First-principles data

With PET-MAD-S 1.6 (machine-learned potential), we obtain for monoclinic PdAu3Sn2 [C2/m] a lowest q = 0 optical phonon frequency ν_opt (minus sign if imaginary) of 25.76 cm⁻¹.
With PBE, we obtain for BaNiO3-type barium zirconium selenide a V/N of 29.0 Å³/atom.
Calculations on rhombohedral GePb2C2 [R3m] with r²SCAN+rVV10 yield a N(E) within ~0.2 eV of EF of 0.337 states/eV per atom.
Calculations on trigonal Ga3PAs2 [P3m1] (-1% strain applied along the [1-100] axis) with optB88-vdW yield a harmonic mean of the directional hole effective masses of 0.143 m_e.
Calculations on hexagonal Eu3Y7RhCd3 [P63/mmc] with PBE+U yield a cell parameter a of 9.835 Å and a unit cell dimension c of 10.07 Å.
With PBE, we obtain for TiVCr2C2 [P4mm] a N(E) within ~0.2 eV of EF of 0.445 states/eV per atom.
Calculations on HgZn2S2Se [Imm2] with PW91 yield a CBM effective mass of 0.08 m_e.
Calculations on monoclinic ordered CuGa0.5Al0.5O2 [C2/m] (ε_biax = -1.5% in the (001) plane) with PBE yield a cell parameter a of 11.43 Å, a b lattice parameter of 2.901 Å, a unit cell dimension c of 5.161 Å, a theoretical density of 5.627 g/cm3, an average distance from each atom to its closest neighbor of 1.880 Å and a minimum first-shell distance around Ga of 1.982 Å.
Calculations on monoclinic Pt2PdNiSi4 [Pm] (under 8 GPa pressure) with MACE-MPA-0 (machine-learned potential) yield a V/N of 13.8 Å³/atom.
Calculations on WSnS4 [P3m1] (on the lattice of WSnSe4) with rev-vdW-DF2 yield an average distance from each atom to its closest neighbor of 2.541 Å and a mean bond length between the S site and its 3 nearest neighbours of 2.541 Å.
With PBEsol, we obtain for In2GaAlN4 [P3m1] (P3m1 order with 10% unlike pairs) (remark: doubtful: it includes the strain energy of another functional's geometry) an E_form of -0.41 eV per atom.
Calculations on BaSrTi2O6 [P4/mmm] (+3% biaxial strain in the (001) plane) with rigid-ion Morse (force field) yield an E(ε) − E(0) of 14.71 meV atom⁻¹ and an average of the two in-plane principal stresses (tension taken as positive) of 6.049 GPa.